First-principles data

compound  symmetry  system  theory  remark  result
NbMo₂Se₆  -  v_Se (q = 0) (next to 3 Mo) in a sheet, 27 atoms per supercell  DFT (PBEsol)  -  theoretical widest gap near the Fermi level 0.556 eV; theoretical gap between filled and empty levels 0.000 eV
V2Si2O7  Fd-3m  Cl substituting for O (next to 2 Si), 1 in 28  r²SCAN+D3(BJ)-ATM  doubtful: it includes the strain energy of another functional's geometry  substitution energy 5.7 eV
In₇As₅Sb₂  #71  v_In (q = 0) (site 2 of 4), supercell size: 28 atoms, reference: pure elements  hybrid DFT (HSE06)  doubtful: it includes the strain energy of another functional's geometry  defect formation energy 1.8 eV
ordered In₀.₆₂₅Ga₀.₃₇₅Sb  #1  Sn_Ga (site 3 of 3), substitution level 1/6  DFT-LDA  doubtful: it includes the strain energy of another functional's geometry  substitution energy 0.6 eV
CaNiIn₄ (110) surface  #63  t_film = 8.5 Å  DFT (r2SCAN)  -  mean distance to the nearest neighbour 2.733 Å; distance between the film's outermost nuclei 7.816 Å; shortest distance between two atoms 2.542 Å
Ti3Cu  Pm-3n  neutral B interstitial, 32-atom cell, Ti-rich  DFT (PBEsol)  -  defect formation energy 0.8 eV
copper molybdate-III  #2  C_O (next to 2 Cu and 1 Mo), substitution level 1/16  DFT (r2SCAN)  not the ground state  density of states within about 0.4 eV of the Fermi level 0.147 states/eV per atom; spin polarisation near the Fermi level -1.08 %; net spin moment of the cell 3.889 μB; largest spin moment on one atom 0.674 μB
alpha-boron  -  O_B (7-fold site), substitution level 1/48  DFT (r2SCAN)  -  lattice constant a 4.926 Å; lattice constant c 12.60 Å; mean distance from the doped site to its 7 nearest neighbours 2.070 Å; change in volume per atom 1.529 %
In₃Au₂Sb₃P₂  #12  -  MACE-MPA-0 (machine-learned potential)  -  shear modulus (Hill average) 16.65 GPa; Young's modulus (Hill average) 45.53 GPa; highest zone-centre vibration of the computed cell 180.5 cm⁻¹; Poisson's ratio (Hill average) 0.367; longitudinal speed of sound in a polycrystal 3.120 km/s; transverse speed of sound in a polycrystal 1.430 km/s
CaO₂ (calcium peroxide)  -  slab model of the (001) surface, ~14 Å thick, outermost Ca replaced by Ba  DFT (PBEsol)  doubtful  electron affinity 0.6 eV
KBiSe₂ (112̄0) surface  #160  t_film = 8.4 Å  PBEsol+D3(BJ)  -  electron affinity 2.7 eV
Sn₂PtSe₆  #162  freestanding sheet, thickness of 4 layers  vdW-DF2  -  ionization potential 6.1 eV
MnCo2Al  Fm-3m  -  TM  -  density of states within about 0.4 eV of the Fermi level 0.658 states/eV per atom; spin polarisation near the Fermi level 63.58 %; largest spin moment on one atom 2.635 μB
MnFe₃Si₄  #146  Co_Fe, substitution level 1/12  HISS  -  density of states within about 0.4 eV of the Fermi level 0.170 states/eV per atom; spin polarisation near the Fermi level 1.31 %; net spin moment of the cell 28.98 μB; largest spin moment on one atom 3.087 μB
LaSF (lanthanum fluorosulfide)  #194  v_S (q = 0), 24 atoms per supercell  WC  -  net spin moment of the cell 0.001 μB; largest spin moment on one atom 0.000 μB
perovskite barium stannate  -  Rh_Sn, substitution level 1/8  DFT (r2SCAN)  -  lattice constant a 4.118 Å; mean distance from the doped site to its 6 nearest neighbours 2.032 Å; change in volume per atom -0.979 %